Calculated properties

crystal & space group & system & method & remark & result \\
\hline
K2CdSnS4 & I-42m & - & DFT-LDA & - & calculated minimum direct band gap 2.085 eV \\
NOY₂ & R3̄m & lattice fixed to that of Sc₂NO & GGA-PBEsol & - & electron-phonon resistivity at 300 K 6 uOhm cm \\
Mo₃PdSe₈ & R3̄ & - & r2SCAN meta-GGA & - & formation enthalpy -0.3 eV per atom \\
CoNi₃Pd₂ & P3m1 & lattice fixed to that of CoNi₃Cu₂ & HSEsol & - & calculated electronic band gap 0.0 eV \\
AgRbSe & P4/nmm & - & HSE06 hybrid DFT & - & calculated electronic band gap 1.4 eV \\
CdHgS₂ & P3m1 & - & PET-OMAD-S (machine-learned potential) & - & formation enthalpy -0.4 eV per atom \\
CuMgSc₂ & P4/mmm & - & GGA-PBEsol & - & formation enthalpy -0.1 eV per atom \\
Cs₂SSe₃SrZn₂ & Cm & - & GGA-PBEsol & - & cell volume per atom 29 Å³/atom \\
ZrPdAgSn & F-43m & - & HSE12s & - & bulk modulus K 133 GPa \\
VB3 & R-3m & - & PBEsol+DMFT & - & largest long-lived d-shell local moment in the paramagnetic state 0.076 μ_B; largest instantaneous d-electron local moment 1.742 μ_B; ratio of the quasiparticle effective mass to the band mass 1.100 \\
CeScSi & I4/mmm & - & r2SCAN meta-GGA & doubtful: the cell isn't fully relaxed & total magnetic moment per atom 0.7 μ_B/atom \\
C₆GeSi₃ & Cm & (100) in-plane biaxial strain of +0.75% & HSE06 hybrid DFT & without LO-TO splitting & ω_max(Γ) 989 cm⁻¹ \\